Calculations on a sheet of Po2Bi2S with PBEsol+D3 yield a VBM depth below vacuum of 4.92 eV.

With r2SCAN+D3(BJ), we obtain for a two-dimensional (2D) nanosheet of cadmium dibromide (CdBr₂) (bilayer, parallel stacking, Br over Br) a VBM depth below vacuum of 7.58 eV.